DFT results

An O atom (neighbours In at 2.09 Å (which has 5 O), In at 2.12 Å (5 O), In at 2.14 Å (6 O); 2.78 Å from the defect) at an O vacancy holding two H (charge +1; as H2; the missing O was bonded to 3 Ga; nearest metals Ga at 1.8 Å, Ga at 2.2 Å, Ga at 2.3 Å, Ga at 3.3 Å and In at 3.4 Å) in a-InGaO (In:Ga = 1:1) was studied in r²SCAN (remark: not checked against measurements; a learned potential made the glass; it may ionize in a larger cell; this form is never the stable one in HSE06), where its isotropic ¹⁷O hyperfine coupling equals -56.6 MHz, its principal ¹⁷O hyperfine value (smallest in size) equals -51.2 MHz, its principal ¹⁷O hyperfine value (middle in size) equals -51.3 MHz and its principal ¹⁷O hyperfine value (largest in size) equals -67.2 MHz.
An O atom (neighbours Zn at 1.86 Å (which has 4 O), Zn at 1.95 Å (4 O), In at 2.19 Å (6 O); 2.4 Å from the defect) at interstitial H (charge 0; as H on metal; nearest metals Zn at 1.7 Å, In at 2.1 Å, Zn at 3.0 Å, Zn at 3.3 Å and In at 3.4 Å) in a-InZnO (In:Zn = 2:1) was studied in LAK on r²SCAN geometries (remark: a learned potential made the glass; the structure isn't a minimum in HSE06; this form is never the stable one in HSE06), where its isotropic ¹⁷O hyperfine coupling equals -48.0 MHz, its principal ¹⁷O hyperfine value (smallest in size) equals -19.0 MHz, its principal ¹⁷O hyperfine value (middle in size) equals -19.0 MHz and its principal ¹⁷O hyperfine value (largest in size) equals -105 MHz.
An O atom (neighbours Zn at 1.94 Å (which has 5 O), Zn at 1.95 Å (4 O), In at 2.08 Å (4 O); 3.11 Å from the defect) at an O vacancy holding one H (charge 0; as H on metal; the missing O was bonded to 1 In, 1 Ga and 1 Zn; nearest metals Ga at 1.8 Å, In at 2.0 Å, Zn at 2.5 Å, Zn at 2.8 Å and Ga at 3.6 Å) in amorphous InGaZnO4 was studied in HSE06 on r²SCAN geometries (remark: not checked against measurements; a learned potential made the glass; it may ionize in a larger cell; this form is never the stable one in HSE06), where its isotropic ¹⁷O hyperfine coupling equals -68.0 MHz, its principal ¹⁷O hyperfine value (smallest in size) equals -49.0 MHz, its principal ¹⁷O hyperfine value (middle in size) equals -50.0 MHz and its principal ¹⁷O hyperfine value (largest in size) equals -104 MHz.
Within r²SCAN, an O atom (neighbours Ga at 1.97 Å (which has 5 O), Ga at 2.01 Å (4 O), Zn at 2.03 Å (5 O), In at 2.14 Å (6 O); 2.66 Å from the defect) at an O vacancy (charge +1; the missing O was bonded to 1 In and 2 Ga; nearest metals Ga at 1.8 Å, Ga at 1.8 Å, In at 2.5 Å, Ga at 3.0 Å and Zn at 3.2 Å) in amorphous multicomponent oxide with In, Ga and Zn cations in a mole ratio of 1:3:2 (remark: not checked against measurements; a learned potential made the glass; this form is never the stable one in HSE06) is found to have an isotropic ¹⁷O hyperfine coupling of -34.6 MHz, a principal ¹⁷O hyperfine value (smallest in size) of -24.7 MHz, a principal ¹⁷O hyperfine value (middle in size) of -24.8 MHz and a principal ¹⁷O hyperfine value (largest in size) of -54.2 MHz.
Within LAK on r²SCAN geometries, an O atom (neighbours Ga at 1.89 Å (which has 3 O), Zn at 2.04 Å (4 O), In at 2.13 Å (4 O), In at 2.46 Å (6 O); 2.41 Å from the defect) at an O vacancy (charge +1; the missing O was bonded to 1 In, 1 Ga and 1 Zn; nearest metals Ga at 1.8 Å, Zn at 1.9 Å, In at 2.4 Å, Zn at 3.3 Å and Zn at 3.4 Å) in amorphous multicomponent oxide with In, Ga and Zn cations in a mole ratio of 2:1:2 (remark: not checked against measurements; a learned potential made the glass; this form is never the stable one in HSE06) is found to have an isotropic ¹⁷O hyperfine coupling of -38.6 MHz, a principal ¹⁷O hyperfine value (smallest in size) of -26.8 MHz, a principal ¹⁷O hyperfine value (middle in size) of -27.2 MHz and a principal ¹⁷O hyperfine value (largest in size) of -61.9 MHz.
An O atom (neighbours Ga at 1.85 Å (which has 4 O), Ga at 1.92 Å (4 O), Ga at 1.95 Å (4 O); 3.16 Å from the defect) at an O vacancy (charge +1; the missing O was bonded to 1 In and 2 Ga; nearest metals Ga at 1.9 Å, In at 2.2 Å, Ga at 2.4 Å, Ga at 3.4 Å and Ga at 3.7 Å) in a-InGaO (In:Ga = 1:5) was studied in HSE06 on r²SCAN geometries (remark: not checked against measurements; a learned potential made the glass; this form is never the stable one in HSE06), where its isotropic ¹⁷O hyperfine coupling equals -45.3 MHz, its principal ¹⁷O hyperfine value (smallest in size) equals -39.1 MHz, its principal ¹⁷O hyperfine value (middle in size) equals -39.4 MHz and its principal ¹⁷O hyperfine value (largest in size) equals -57.4 MHz.
An O atom (neighbours Ga at 1.82 Å (which has 3 O), Ga at 1.88 Å (4 O), Zn at 2.03 Å (3 O); 2.59 Å from the defect) at an O vacancy (charge +1; the missing O was bonded to 2 Ga and 2 Zn; nearest metals Ga at 1.9 Å, Zn at 1.9 Å, Zn at 2.5 Å, Zn at 3.0 Å and Ga at 3.1 Å) in amorphous Ga-Zn oxide (Ga:Zn = 1:1) was studied in HSE06 on r²SCAN geometries (remark: not checked against measurements; a learned potential made the glass; this form is never the stable one in HSE06), where its isotropic ¹⁷O hyperfine coupling equals -92.0 MHz, its principal ¹⁷O hyperfine value (smallest in size) equals -76.0 MHz, its principal ¹⁷O hyperfine value (middle in size) equals -77.0 MHz and its principal ¹⁷O hyperfine value (largest in size) equals -123 MHz.
Within r²SCAN, an O atom (neighbours Ga at 1.89 Å (which has 4 O), Zn at 1.96 Å (4 O), Zn at 2.00 Å (4 O), Zn at 2.14 Å (4 O); 2.67 Å from the defect) at an O vacancy (charge +1; the missing O was bonded to 4 Zn; nearest metals Zn at 1.9 Å, Zn at 2.0 Å, Zn at 2.3 Å, Zn at 2.5 Å and Zn at 2.6 Å) in amorphous multicomponent oxide with In, Ga and Zn cations in a mole ratio of 1:3:6 (remark: not checked against measurements; a learned potential made the glass; it may ionize in a larger cell; this form is never the stable one in HSE06) is found to have an isotropic ¹⁷O hyperfine coupling of -59.3 MHz, a principal ¹⁷O hyperfine value (smallest in size) of -53.8 MHz, a principal ¹⁷O hyperfine value (middle in size) of -53.9 MHz and a principal ¹⁷O hyperfine value (largest in size) of -70.0 MHz.
An O atom (neighbours Zn at 1.98 Å (which has 5 O), In at 2.07 Å (6 O), In at 2.08 Å (4 O); 2.6 Å from the defect) at an O vacancy holding one H (charge 0; as H on metal; the missing O was bonded to 3 In and 1 Zn; nearest metals Ga at 1.7 Å, In at 1.8 Å, In at 2.3 Å, Zn at 2.9 Å and In at 3.6 Å) in amorphous multicomponent oxide with In, Ga and Zn cations in a mole ratio of 2:1:1 was studied in LAK on r²SCAN geometries (remark: not checked against measurements; a learned potential made the glass; this form is never the stable one in HSE06), where its isotropic ¹⁷O hyperfine coupling equals -51.0 MHz, its principal ¹⁷O hyperfine value (smallest in size) equals -39.4 MHz, its principal ¹⁷O hyperfine value (middle in size) equals -40.0 MHz and its principal ¹⁷O hyperfine value (largest in size) equals -73.8 MHz.
Within LAK on r²SCAN geometries, an O atom (neighbours Ga at 1.83 Å (which has 4 O), In at 2.12 Å (4 O), In at 2.18 Å (6 O); 4.22 Å from the defect) at an O vacancy holding one H (charge 0; as H on metal; the missing O was bonded to 1 In, 1 Ga and 1 Zn; nearest metals Zn at 1.9 Å, Ga at 1.9 Å, In at 2.2 Å, Ga at 3.3 Å and Ga at 3.8 Å) in amorphous multicomponent oxide with In, Ga and Zn cations in a mole ratio of 3:2:1 (remark: not checked against measurements; a learned potential made the glass; this form is never the stable one in HSE06) is found to have an isotropic ¹⁷O hyperfine coupling of -84.0 MHz, a principal ¹⁷O hyperfine value (smallest in size) of -70.0 MHz, a principal ¹⁷O hyperfine value (middle in size) of -70.0 MHz and a principal ¹⁷O hyperfine value (largest in size) of -113 MHz.
An O atom (neighbours Zn at 2.12 Å (which has 5 O), In at 2.14 Å (6 O), In at 2.23 Å (4 O), In at 2.25 Å (6 O); 3.32 Å from the defect) at an O vacancy (charge +1; the missing O was bonded to 2 In, 1 Ga and 1 Zn; nearest metals In at 1.7 Å, In at 1.9 Å, Ga at 2.2 Å, Zn at 3.0 Å and Ga at 3.4 Å) in amorphous multicomponent oxide with In, Ga and Zn cations in a mole ratio of 3:1:2 was studied in LAK on r²SCAN geometries (remark: not checked against measurements; a learned potential made the glass; it may ionize in a larger cell; this form is never the stable one in HSE06), where its isotropic ¹⁷O hyperfine coupling equals -41.9 MHz, its principal ¹⁷O hyperfine value (smallest in size) equals -33.1 MHz, its principal ¹⁷O hyperfine value (middle in size) equals -33.6 MHz and its principal ¹⁷O hyperfine value (largest in size) equals -58.9 MHz.
An O atom (neighbours In at 2.11 Å (which has 5 O), In at 2.11 Å (6 O), In at 2.14 Å (4 O); 2.98 Å from the defect) at an O vacancy (charge +1; the missing O was bonded to 3 In; nearest metals In at 1.9 Å, In at 2.2 Å, In at 2.3 Å, Ga at 3.0 Å and Zn at 3.1 Å) in amorphous multicomponent oxide with In, Ga and Zn cations in a mole ratio of 4:2:3 was studied in HSE06 on r²SCAN geometries (remark: not checked against measurements; a learned potential made the glass; it may ionize in a larger cell; this form is never the stable one in HSE06), where its isotropic ¹⁷O hyperfine coupling equals -56.7 MHz, its principal ¹⁷O hyperfine value (smallest in size) equals -46.8 MHz, its principal ¹⁷O hyperfine value (middle in size) equals -47.2 MHz and its principal ¹⁷O hyperfine value (largest in size) equals -76.0 MHz.
An O atom (neighbours Zn at 1.90 Å (which has 3 O), Zn at 2.00 Å (4 O), In at 2.05 Å (4 O); 2.77 Å from the defect) at an O vacancy holding one H (charge 0; as H on metal; the missing O was bonded to 1 In and 3 Zn; nearest metals Zn at 1.9 Å, Zn at 2.0 Å, In at 2.2 Å, Zn at 2.2 Å and Zn at 3.1 Å) in amorphous multicomponent oxide with In, Ga and Zn cations in a mole ratio of 5:1:6 was studied in LAK on r²SCAN geometries (remark: not checked against measurements; a learned potential made the glass; it may ionize in a larger cell; this form is never the stable one in HSE06), where its isotropic ¹⁷O hyperfine coupling equals -58.3 MHz, its principal ¹⁷O hyperfine value (smallest in size) equals -53.8 MHz, its principal ¹⁷O hyperfine value (middle in size) equals -54.5 MHz and its principal ¹⁷O hyperfine value (largest in size) equals -66.7 MHz.
Within HSE06 on r²SCAN geometries, an O atom (neighbours Ga at 1.85 Å (which has 3 O), Zn at 1.92 Å (4 O), In at 2.14 Å (6 O); 3.21 Å from the defect) at an O vacancy (charge +1; the missing O was bonded to 1 Ga and 2 Zn; nearest metals Zn at 1.8 Å, Ga at 1.9 Å, Zn at 2.3 Å, Zn at 3.5 Å and Zn at 3.6 Å) in amorphous In-Ga-Zn oxide (In:Ga:Zn = 1:1:4) (remark: not checked against measurements; a learned potential made the glass; this form is never the stable one in HSE06) is found to have an isotropic ¹⁷O hyperfine coupling of -22.9 MHz, a principal ¹⁷O hyperfine value (smallest in size) of -12.3 MHz, a principal ¹⁷O hyperfine value (middle in size) of -12.6 MHz and a principal ¹⁷O hyperfine value (largest in size) of -43.9 MHz.
Within LAK on r²SCAN geometries, an O atom (neighbours Ga at 1.86 Å (which has 5 O), Zn at 1.90 Å (4 O), Zn at 1.92 Å (3 O); 5.41 Å from the defect) at an O vacancy holding one H (charge 0; as H on metal; the missing O was bonded to 2 Ga and 1 Zn; nearest metals Zn at 1.8 Å, Ga at 1.8 Å, Ga at 2.4 Å, Ga at 3.0 Å and Ga at 3.3 Å) in amorphous Ga-Zn oxide (Ga:Zn = 2:1) (remark: not checked against measurements; a learned potential made the glass; this form is never the stable one in HSE06) is found to have an isotropic ¹⁷O hyperfine coupling of -66.3 MHz, a principal ¹⁷O hyperfine value (smallest in size) of -57.1 MHz, a principal ¹⁷O hyperfine value (middle in size) of -57.5 MHz and a principal ¹⁷O hyperfine value (largest in size) of -84.2 MHz.
An O atom (neighbours Ga at 1.80 Å (which has 4 O), Ga at 1.83 Å (4 O), In at 2.32 Å (4 O); 2.3 Å from the defect) at an O vacancy (charge +1; the missing O was bonded to 1 In and 2 Ga; nearest metals In at 1.2 Å, Ga at 2.6 Å, Ga at 3.1 Å, Ga at 3.3 Å and Zn at 3.4 Å) in amorphous multicomponent oxide with In, Ga and Zn cations in a mole ratio of 1:4:1 was studied in HSE06 on r²SCAN geometries (remark: not checked against measurements; a learned potential made the glass; this form is never the stable one in HSE06), where its isotropic ¹⁷O hyperfine coupling equals -70.1 MHz, its principal ¹⁷O hyperfine value (smallest in size) equals -60.1 MHz, its principal ¹⁷O hyperfine value (middle in size) equals -60.3 MHz and its principal ¹⁷O hyperfine value (largest in size) equals -90.0 MHz.
Within r²SCAN, an O atom (neighbours Ga at 1.90 Å (which has 4 O), In at 2.09 Å (5 O), Ga at 2.15 Å (4 O), In at 2.48 Å (6 O); 2.28 Å from the defect) at an O vacancy (charge +1; the missing O was bonded to 2 In and 2 Ga; nearest metals Ga at 1.8 Å, Ga at 1.9 Å, In at 2.6 Å, In at 2.9 Å and Ga at 3.4 Å) in amorphous In-Ga oxide (In:Ga = 2:1) (remark: not checked against measurements; a learned potential made the glass; this form is never the stable one in HSE06) is found to have an isotropic ¹⁷O hyperfine coupling of -51.3 MHz, a principal ¹⁷O hyperfine value (smallest in size) of -39.9 MHz, a principal ¹⁷O hyperfine value (middle in size) of -40.0 MHz and a principal ¹⁷O hyperfine value (largest in size) of -74.1 MHz.
An O atom (neighbours Ga at 1.84 Å (which has 3 O), Zn at 2.00 Å (4 O), Zn at 2.03 Å (4 O), Zn at 2.20 Å (4 O); 2.6 Å from the defect) at an O vacancy (charge +1; the missing O was bonded to 1 In, 1 Ga and 2 Zn; nearest metals Ga at 1.7 Å, Zn at 2.3 Å, In at 2.4 Å, Zn at 2.5 Å and Zn at 3.3 Å) in amorphous multicomponent oxide with In, Ga and Zn cations in a mole ratio of 4:1:1 was studied in LAK on r²SCAN geometries (remark: not checked against measurements; a learned potential made the glass; it may ionize in a larger cell; this form is never the stable one in HSE06), where its isotropic ¹⁷O hyperfine coupling equals -50.5 MHz, its principal ¹⁷O hyperfine value (smallest in size) equals -41.1 MHz, its principal ¹⁷O hyperfine value (middle in size) equals -41.3 MHz and its principal ¹⁷O hyperfine value (largest in size) equals -69.1 MHz.
Within LAK on r²SCAN geometries, an O atom (neighbours Zn at 1.95 Å (which has 4 O), Zn at 1.95 Å (3 O), Zn at 2.07 Å (4 O), In at 2.09 Å (5 O); 2.42 Å from the defect) at interstitial H (charge 0; as H on metal; nearest metals Zn at 1.7 Å, Zn at 1.8 Å, In at 2.8 Å, Zn at 2.9 Å and Zn at 3.3 Å) in amorphous In-Zn oxide (In:Zn = 1:2) (remark: a learned potential made the glass; the structure isn't a minimum in HSE06; this form is never the stable one in HSE06) is found to have an isotropic ¹⁷O hyperfine coupling of -23.6 MHz, a principal ¹⁷O hyperfine value (smallest in size) of -7.3 MHz, a principal ¹⁷O hyperfine value (middle in size) of -7.8 MHz and a principal ¹⁷O hyperfine value (largest in size) of -55.6 MHz.
An O atom (neighbours In at 2.12 Å (which has 4 O), In at 2.21 Å (6 O), In at 2.26 Å (5 O), In at 2.27 Å (6 O); 2.7 Å from the defect) at an O vacancy holding one H (charge 0; as H on metal; the missing O was bonded to 3 In; nearest metals In at 2.0 Å, In at 2.1 Å, In at 2.1 Å, Ga at 3.5 Å and In at 3.8 Å) in amorphous multicomponent oxide with In, Ga and Zn cations in a mole ratio of 3:1:1 was studied in r²SCAN (remark: not checked against measurements; a learned potential made the glass; it may ionize in a larger cell; this form is never the stable one in HSE06), where its isotropic ¹⁷O hyperfine coupling equals -59.9 MHz, its principal ¹⁷O hyperfine value (smallest in size) equals -50.1 MHz, its principal ¹⁷O hyperfine value (middle in size) equals -50.4 MHz and its principal ¹⁷O hyperfine value (largest in size) equals -79.1 MHz.
An O atom (neighbours Zn at 1.97 Å (which has 4 O), In at 2.13 Å (5 O), In at 2.25 Å (6 O), In at 2.49 Å (4 O); 2.1 Å from the defect) at an O vacancy (charge +1; the missing O was bonded to 2 In and 1 Ga; nearest metals In at 1.7 Å, Ga at 1.8 Å, In at 2.5 Å, Ga at 2.9 Å and Zn at 3.0 Å) in amorphous multicomponent oxide with In, Ga and Zn cations in a mole ratio of 2:3:1 was studied in r²SCAN (remark: not checked against measurements; a learned potential made the glass; this form is never the stable one in HSE06), where its isotropic ¹⁷O hyperfine coupling equals -82.0 MHz, its principal ¹⁷O hyperfine value (smallest in size) equals -68.0 MHz, its principal ¹⁷O hyperfine value (middle in size) equals -69.0 MHz and its principal ¹⁷O hyperfine value (largest in size) equals -108 MHz.
Within r²SCAN, an O atom (neighbours Ga at 1.87 Å (which has 3 O), Ga at 1.95 Å (5 O), Ga at 1.95 Å (4 O); 1.91 Å from the defect) at an O vacancy holding one H (charge 0; as H on metal; the missing O was bonded to 3 Ga; nearest metals Ga at 1.2 Å, Ga at 1.8 Å, Ga at 2.5 Å, Ga at 3.1 Å and Ga at 3.2 Å) in amorphous Ga2O3 (a-Ga2O3) (remark: not checked against measurements; a learned potential made the glass; this form is never the stable one in HSE06) is found to have an isotropic ¹⁷O hyperfine coupling of -35.6 MHz, a principal ¹⁷O hyperfine value (smallest in size) of -20.2 MHz, a principal ¹⁷O hyperfine value (middle in size) of -20.5 MHz and a principal ¹⁷O hyperfine value (largest in size) of -66.1 MHz.
Within HSE06 on r²SCAN geometries, an O atom (neighbours Ga at 1.86 Å (which has 3 O), Ga at 1.96 Å (4 O), In at 2.17 Å (6 O), Zn at 2.34 Å (5 O); 3.02 Å from the defect) at an O vacancy (charge +1; the missing O was bonded to 1 In, 2 Ga and 1 Zn; nearest metals Ga at 1.8 Å, Zn at 2.3 Å, Ga at 2.4 Å, In at 2.5 Å and Ga at 3.6 Å) in amorphous In-Ga-Zn oxide (In:Ga:Zn = 1:2:1) (remark: not checked against measurements; a learned potential made the glass; this form is never the stable one in HSE06) is found to have an isotropic ¹⁷O hyperfine coupling of -40.3 MHz, a principal ¹⁷O hyperfine value (smallest in size) of -29.1 MHz, a principal ¹⁷O hyperfine value (middle in size) of -29.4 MHz and a principal ¹⁷O hyperfine value (largest in size) of -62.4 MHz.
An O atom (neighbours Ga at 1.89 Å (which has 4 O), Ga at 1.95 Å (3 O), In at 2.16 Å (5 O), In at 2.28 Å (7 O); 3.01 Å from the defect) at an O vacancy holding one H (charge 0; as H on metal; the missing O was bonded to 2 Ga; nearest metals Ga at 1.6 Å, Ga at 1.9 Å, Ga at 2.6 Å, In at 3.2 Å and Ga at 3.5 Å) in a-InGaO (In:Ga = 1:2) was studied in LAK on r²SCAN geometries (remark: not checked against measurements; a learned potential made the glass; it may ionize in a larger cell; this form is never the stable one in HSE06), where its isotropic ¹⁷O hyperfine coupling equals -67.1 MHz, its principal ¹⁷O hyperfine value (smallest in size) equals -60.6 MHz, its principal ¹⁷O hyperfine value (middle in size) equals -60.7 MHz and its principal ¹⁷O hyperfine value (largest in size) equals -80.0 MHz.